| Compound | System | Theory | Remark | Minimum F–La interatomic distance in charge state -1 [Å] | F dopant offset from the lattice site at q = -1 [Å] |
|---|---|---|---|---|---|
| cubic La<sub>2</sub>O<sub>3</sub> | F on the O site | HSE06 hybrid DFT | this charge state isn't settled | 2.48 | 0.15 |